First-principles data

Compound & Case & Functional & Remark & Result \\
\hline
the reactant complex of the gas-phase protolysis WCl5 + HCOOH → W(HCOO)Cl4 + HCl & doublet & ωB97X-D3(BJ) & - & entropy relative to the separated reactants at 298 K and 1 bar -160.2 J/(mol K); sum of Hirshfeld charges on the atoms of the first reactant -0.17 e; net spin population (α − β) on the first reactant moiety 0.97 \\
ordinary-density a-SiO₂ constructed with a bond-switching algorithm & reaction Si-O + NH3 → Si-NH2 + H-O of one molecule with one Si-O bond, one bond selected for low E_TS, r = 1.63 Å, CN(attacked Si) = 4 O, CN(leaving O) = 2 Si, θ(Si–O–Si) = 133° & r2SCAN on r2SCAN+rVV10 geometries & barely checked against measurements; the glass is a bond-switching model; other bonds change too; probably about 0.2 eV too low, to judge by coupled cluster on molecules; includes the molecule's move from another atom, where it may react more easily & E_act with respect to the molecule's most favorable state next to the bond 1.13 eV \\